First-principles data

Task: estimate the PET-OMat-S (machine-learned potential) result for CoNi₂Pd (R3m) (biaxial ε_∥ = +2.4%, (0001) plane).
Answer: ΔE vs. the undeformed cell 14.97 meV/atom and average in-plane normal stress (+ tensile, − compressive) 7.734 GPa

Q: What does PET-OMat-S (machine-learned potential) give for AlO₃Pb (P-31m) (+1% strain applied along the [11-20] axis)?
A: The ΔE vs. the undeformed cell is 0.755 meV/atom and the stress along the uniaxial loading direction (positive for tension) is 1.565 GPa.

Q: What does MACE-MPA-0 (machine-learned potential) give for BaNbO₆Ta (Cm)?
A: The V/N is 16.3 Å³ per atom.

Task: estimate the PBEsol result for Al₅As₃P₂ (I-4m2).
Answer: computed smallest direct gap 1.427 eV

Q: What does r2SCAN give for CuNi₇ (Fm-3m)?
A: The mass density is 9.286 g/cm^3, the mean nearest-neighbor separation is 2.466 Å, the unit-cell edge length a is 6.975 Å and the average distance from the Ni site to its 12 nearest neighbors is 2.466 Å.

Q: What does PBEsol give for NiSi₂Ti₂ (P4/mbm)?
A: The average DOS within approximately ±0.2 eV of the Fermi level is 0.584 states/eV per atom, the Hill shear modulus is 109.2 GPa, the polycrystalline Young's modulus (Hill) is 270.4 GPa, the C11 is 298.4 GPa, the C12 is 104.4 GPa and the C13 is 123.4 GPa.

Task: estimate the HISS result for LaScSe₂ (R-3m) (fixed YScSe₂ cell).
Answer: average DOS within approximately ±0.2 eV of the Fermi level 0.398 states/eV per atom and mean Fermi speed 7.389 10⁵ m/s

Task: estimate the HSE06 result for CaScSe2 (P4/mmm) (remark: doubtful: it includes the strain energy of another functional's geometry).
Answer: ΔH_f -1.88 eV atom⁻¹

Q: What does HSE06 give for CrCu₃ (Pm-3m) (remark: not the ground state; without LO-TO splitting)?
A: The maximum zone-center phonon frequency (no LO-TO splitting) is 245 cm^-1.

Q: What does PBEsol give for L12 Rh₃Zr (Pm-3m) (remark: without LO-TO splitting)?
A: The maximum zone-center phonon frequency (no LO-TO splitting) is 215 cm^-1.

Q: What does r2SCAN give for FeInRh₂ (P4/mmm) (-4.5% uniaxial deformation along [100], cell otherwise fixed)?
A: The average DOS within approximately ±0.2 eV of the Fermi level is 0.487 states/eV per atom, the mean Fermi speed is 3.922 10⁵ m/s, the near-E_F spin polarization is -42.29 %, the largest local spin magnetic moment μ_spin is 3.433 μ_B, the ΔE vs. the undeformed cell is 23.38 meV/atom and the stress along the uniaxial loading direction (positive for tension) is -12.82 GPa.

Q: What does r2SCAN give for NaRhTe₂ (R3m)?
A: The V/N is 25.7 Å³ per atom.

As measured, B2Co2Pr (I4/mmm) has a = 3.599 Å (298 K).
Task: estimate the PBEsol result for B₂Co₂Pr (I4/mmm).
Answer: unit-cell edge length a 3.529 Å, cell length c 9.554 Å, mass density 7.825 g/cm^3, mean nearest-neighbor separation 2.167 Å and average distance from Co to its 4 nearest neighbors 1.983 Å

Task: estimate the HSE06 result for Rb2AuAgSe2 (C2/m).
Answer: computed band gap 2.41 eV

Task: estimate the PBEsol result for HgPdZr (P4/nmm).
Answer: average DOS within approximately ±0.2 eV of the Fermi level 0.542 states/eV per atom

Task: estimate the HSE06 result for Fe₃GeNi₄ (P4/mmm) (pressure: 8 GPa) (remark: doubtful: the cell isn't fully relaxed; without LO-TO splitting).
Answer: maximum zone-center phonon frequency (no LO-TO splitting) 314 cm^-1